Cu$_{2}$HgGeSe$_{2}$S$_{2}$ (C2) was studied in HSE06, where its theoretical least direct gap equals 0.76 eV.
Within r2SCAN, Bi3Cu2Sb3O14 (R-3m) is found to have a chroma C* of 3, a lightness L* of 49.7, a redness a* of 0.00, a yellowness b* of -3, a least plasma energy over polarisations of 0.34 eV and a ratio of the second-greatest to the greatest of the three principal plasma energies of 0.70.
RuAsTe (P2$_{1}$/c) was studied in ensemble Monte Carlo (on r2SCAN's valleys corrected by HSE06), where its fall of the electrons' velocity between the field of its maximum and twice that field equals 13 %, its maximum drift velocity of electrons equals 0.66 10⁷ cm/s, its field at which electrons reach 90% of their maximum velocity equals 48 kV/cm, its electron mobility along the field by Monte Carlo equals 190 cm²/(V s), its mean energy of electrons at 100 kV/cm equals 0.159 eV and its mean velocity of electrons over their first 50 nm at 100 kV/cm equals 0.75 10⁷ cm/s.
Within Boltzmann equation in r2SCAN, CaFe2O4 (Cmcm) (remark: without scattering by spins) is found to have a ratio of the best direction's lattice thermal conductivity to the worst's at 300 K by the Boltzmann equation in r2SCAN of 1.15, a lattice thermal conductivity in its worst direction at 300 K by the Boltzmann equation in r2SCAN of 4.00 W/(m K) and a mean lattice thermal conductivity in r2SCAN at 300 K of 4.25 W/(m K).
Within r2SCAN, LuNi$_{2}$O$_{4}$ (Fd$\bar{3}$m) is found to have a least plasma energy over polarisations of 1.64 eV, a ratio of the second-greatest to the greatest of the three principal plasma energies of 1, a share of sunlight that a flat surface absorbs of 75 %, a transmittance of daylight through a film 10 nm thick of 79 %, a plasmonic quality −ε1/ε2 at 633 nm of 0.00 and a reflectance at 633 nm of 15 %.
Within r2SCAN with independent particles and HSE06's gap, rhodochrosite (MnCO3) (R-3c) is found to have a Abbe number of 49.6, a spread of the onset of absorption between polarisations of 0.15 eV, an electronic permittivity by independent particles of 3.04, a limiting solar efficiency of a film 30 nm thick of 0.0 % and an absorption coefficient at 589 nm of 0.00 per μm.
CaMg$_{5}$P$_{4}$ (P$\bar{3}$m1) was studied in PBEsol, with HSE06's band energies, where its weighted electron mobility, the mobility times the density-of-states mass to the power 3/2 equals 190 cm²/(V s), its weighted hole mobility, the mobility times the density-of-states mass to the power 3/2 equals 40 cm²/(V s), its hole mobility in the basal plane, where the crystal is tetragonal, trigonal or hexagonal equals 36 cm²/(V s), its electron mobility along c, where the crystal is tetragonal, trigonal or hexagonal equals 9 cm²/(V s) and its ambipolar mobility equals 74 cm²/(V s).
In8As7P (F-43m) was studied in r2SCAN+rVV10, where its volume equals 27.8 Å³/atom.